Q: What does DFT (r2SCAN) give for Ca2Cu2ZrS5 [C2/m]?
A: The mean phonon frequency is 189 1/cm, the θ_D (from mean phonon frequency) is 363 K, the maximum phonon gap width Δω_max is 0 1/cm, the zero-point energy is 35.2 meV/atom and the specific heat at constant volume at 298 K is 0.502 J/g·K.